Crystal & Case & Method & Remark & Outward relaxation of the Al atom [angstrom] & Shortest Al–surface bond length [angstrom] & Remaining surface coordination of the Al atom, ligands excluded \\
\hline
bare (0001) surface of α-Al₂O₃ & top Al atom (originally bonded to 3 O) carrying 3 Cl and 1 TMEDA (the surface has 3 H on its O atoms; TMEDA = tetramethylethylenediamine), 1.37 nm² cell & r²SCAN+rVV10 & a state may be metastable & 2.32 & 1.77 & 1 \\